Formula & System & Theory & Remark & Result \\
\hline
H3O⁺-mediated Mo–O bond hydrolysis in MoO2(OH)–OMoO2OH (MoO3 cluster model) in aqueous solution & microsolvated by 2 additional H2O, c(etchant) = 1 mol/L, bond hydrolysis & LC-ωPBE-D3(BJ)/SMD//B3LYP-D4 & this method missed its lab check; the metal has fewer neighbors than in many solids, so may react far more easily than its film; the metal may hold too few waters; ωB97M-V's barriers on metals are below measured ones; forms with a further bridge, which can be much lower, were left out & ΔG‡ at 25 °C (maximum rise in G from the reactants or any prior minimum) 49.7 kJ mol⁻¹; log10 k (Eyring, per bond, k in s⁻¹, 25 °C, 1 M etchant) 4.1 \\
the aqueous cleavage of the Ge-O bond of Ge(OH)F2-OGe(OH)3 (a cluster model of GeO2) by HF2⁻ & 3 further explicit waters, etchant at 1 mol/L, an alternative to the lowest path found, associative path & PBE0-D3(BJ)/SMD//B3LYP-D4 & this method missed its lab check & ΔG‡ at 25 °C (maximum rise in G from the reactants or any prior minimum) 34.2 kJ mol⁻¹ \\
aqueous oxidation of the Si-Si bond of SiH-Si under the dimer of a nine-atom cage cut from Si(100) and capped with H (a cluster model of silicon) by peracetic acid & with 3 extra water molecules treated explicitly, 1 mol L⁻¹ etchant, oxidation via a multistep mechanism & r2SCAN-D4/SMD//B3LYP-D4 & this method missed its lab check & ΔG‡ at 25 °C (maximum rise in G from the reactants or any prior minimum) 75.6 kJ mol⁻¹; log10 k (Eyring, per bond, k in s⁻¹, 25 °C, 1 M etchant) -0.4 \\
the aqueous cleavage of the Si-N bond of Si(NH2)(OH)2-N(SiH3)2 (a cluster model of silicon nitride) by HF2⁻ with NH4⁺ & 3 further explicit waters, etchant at 1 mol/L, its parts already together, associative path & LC-ωPBE-D3(BJ)/SMD//B3LYP-D4 & this method missed its lab check; probably overstates the barrier, as another protonated group would leave first; ωB97M-V's Si-N barriers are far below those from measured etch rates & ΔG‡ at 25 °C (maximum rise in G from the reactants or any prior minimum) 39.4 kJ mol⁻¹; log10 k (Eyring, per bond, k in s⁻¹, 25 °C, 1 M preassociated etchant) 5.9 \\
Sc–O bond cleavage in ScCl2(H2O)-OSc(OH)2(H2O) (a cluster model of Sc2O3) by HF together with H3O⁺ in aqueous solution & 3 additional explicit water molecules, 1 M pre-associated etchant, alternative to the lowest pathway found, incoming group binds to the metal first & ωB97M-V/C-PCM//B3LYP-D4 & this method missed its lab check; the metal has fewer neighbors than in many solids, so may react far more easily than its film; the metal may hold too few waters; ωB97M-V's barriers on metals are below measured ones; forms with a further bridge, which can be much lower, were left out & ΔG‡ at 25 °C (maximum rise in G from the reactants or any prior minimum) 62.4 kJ mol⁻¹ \\
the aqueous cleavage of the Si-O bond of Si(OSiH3)F2-OSiH3 (a cluster model of SiO2) by water & 1 further explicit water, in pure water, associative path & DLPNO-CCSD(T)/CBS//B3LYP-D4 plus ωB97M-V/SMD solvation & this method missed its lab check & ΔG‡ at 25 °C (maximum rise in G from the reactants or any prior minimum) 84.6 kJ mol⁻¹; base-10 logarithm of the per-bond Eyring rate (s⁻¹) in neat water at 25 °C -2.0 \\
Zn-O bond-breaking reaction between HCl and Zn(OH)(H2O)2-OSn(OH)3 in water (model cluster for oxides of In, Ga, Zn or Sn, including IGZO and ITO) & route starting with metal binding of the new group, in 1 M pre-associated etchant with 3 extra explicit solvent waters & PBE0-D3(BJ)/SMD//B3LYP-D4 & this method missed its lab check; the metal has fewer neighbors than in many solids, so may react far more easily than its film; the metal may hold too few waters; ωB97M-V's barriers on metals are below measured ones; forms with a further bridge, which can be much lower, were left out & ΔG‡ at 25 °C (maximum rise in G from the reactants or any prior minimum) 28.9 kJ mol⁻¹; log10 k (Eyring, per bond, k in s⁻¹, 25 °C, 1 M preassociated etchant) 7.7 \\
reaction Si(OH)3-SiH2SiH3 + HF2⁻ (Si-Si cleavage, aqueous, Si cluster model) & plus 3 explicit H2O, etchant conc. 1 M, proceeding associatively on a path other than the lowest found & PBE0-D3(BJ)/SMD//B3LYP-D4 & this method missed its lab check & ΔG‡ at 25 °C (maximum rise in G from the reactants or any prior minimum) 55.4 kJ mol⁻¹ \\
Si–Si oxidation by HO2⁻(aq) in silicon modeled as the SiH(SiH3)F-SiH3 cluster & 3 additional explicit waters, etchant concentration 1 mol L⁻¹, via a stepwise oxidation mechanism, not the lowest route located & r2SCAN-D4/SMD//B3LYP-D4 & this method missed its lab check; rough, as a constrained structure stands in for a saddle & ΔG‡ at 25 °C (maximum rise in G from the reactants or any prior minimum) 31.2 kJ mol⁻¹ \\
Ge–Ge bond breaking in GeH(GeH3)2–GeH3 by hydrolysis under acid (H3O⁺) in aqueous medium, a molecular model of germanium & 1 M etchant, +3 explicit H2O, dissociative route & ωB97M-V/C-PCM//B3LYP-D4 & this method missed its lab check; ωB97M-V's barriers for Ge and SiGe are far above those from measured etch rates & ΔG‡ at 25 °C (maximum rise in G from the reactants or any prior minimum) 210.7 kJ mol⁻¹; log10 k (Eyring, per bond, k in s⁻¹, 25 °C, 1 M etchant) -24.1 \\
aqueous cleavage of the Ga-O bond of Ga(OH)2(H2O)-OZn(OH)(H2O)2 (a cluster model of an oxide of In, Ga, Zn or Sn, such as IGZO or ITO) by oxalic acid & pathway other than the lowest located, new ligand first coordinates at the metal center, 3 additional waters treated explicitly, 1 molar etchant & PBE0-D3(BJ)/SMD//B3LYP-D4 & this method missed its lab check; rough, as a constrained structure stands in for a saddle; the metal has fewer neighbors than in many solids, so may react far more easily than its film; the metal may hold too few waters; ωB97M-V's barriers on metals are below measured ones; forms with a further bridge, which can be much lower, were left out & ΔG‡ at 25 °C (maximum rise in G from the reactants or any prior minimum) 41.0 kJ mol⁻¹ \\
aqueous cleavage of the Ge-Ge bond of GeH-Ge at a corner of a ten-atom cage cut from germanium and capped with H, as on a (111) face (a cluster model of germanium) by HF & 1 M etchant, +3 explicit H2O, dissociative route & PBE0-D3(BJ)/SMD//B3LYP-D4 & this method missed its lab check; ωB97M-V's barriers for Ge and SiGe are far above those from measured etch rates & ΔG‡ at 25 °C (maximum rise in G from the reactants or any prior minimum) 178.4 kJ mol⁻¹; log10 k (Eyring, per bond, k in s⁻¹, 25 °C, 1 M etchant) -18.5 \\
the aqueous oxidation of the Ge-H bond of GeH2(GeH3)-H (a cluster model of germanium) by peracetic acid with HF & 3 further explicit waters, etchant at 1 mol/L, its parts already together, one-step oxidation & LC-ωPBE-D3(BJ)/SMD//B3LYP-D4 & this method missed its lab check; B3LYP-D4 and ωB97M-V disagree, so the saddle may be misplaced; ωB97M-V's barriers for Ge and SiGe are far above those from measured etch rates & ΔG‡ at 25 °C (maximum rise in G from the reactants or any prior minimum) 147.9 kJ mol⁻¹; log10 k (Eyring, per bond, k in s⁻¹, 25 °C, 1 M preassociated etchant) -13.1 \\
the aqueous cleavage of the Si-O bond of Si(CH3)3-OH (a cluster model of a low-k organosilicate) by water (helped by H3PO4) & 3 further explicit waters, etchant at 1 mol/L, associative path & ωB97M-V/SMD//B3LYP-D4 & this method missed its lab check & ΔG‡ at 25 °C (maximum rise in G from the reactants or any prior minimum) 76.7 kJ mol⁻¹; log10 k (Eyring, per bond, k in s⁻¹, 25 °C, 1 M etchant) -0.6; log_10 of the per-bond second-order Eyring rate constant (M⁻¹ s⁻¹) at 25 °C in the dilute limit -0.6 \\
H3O⁺-mediated Ge–Se bond hydrolysis in GeH2(OH)–SeGeH3 (GeSe cluster model) in aqueous solution & 3 extra explicit H2O, [etchant] = 1 M, associative pathway & r2SCAN-D4/SMD//B3LYP-D4 & this method missed its lab check; probably too high, as the hydronium must stay beside the bond & ΔG‡ at 25 °C (maximum rise in G from the reactants or any prior minimum) 100.0 kJ mol⁻¹; log10 k (Eyring, per bond, k in s⁻¹, 25 °C, 1 M etchant) -4.7 \\
Ti(OH)F2–OTi(OH)3 + H2O (aqueous Ti–O cleavage, TiO2 cluster model) & neat H₂O, hydrolytic route, 3 added explicit H₂O & ωB97M-V/C-PCM//B3LYP-D4 & this method missed its lab check; the metal has fewer neighbors than in many solids, so may react far more easily than its film; the metal may hold too few waters; ωB97M-V's barriers on metals are below measured ones; forms with a further bridge, which can be much lower, were left out & ΔG‡ at 25 °C (maximum rise in G from the reactants or any prior minimum) 60.6 kJ mol⁻¹; base-10 logarithm of the per-bond Eyring rate (s⁻¹) in neat water at 25 °C 2.2 \\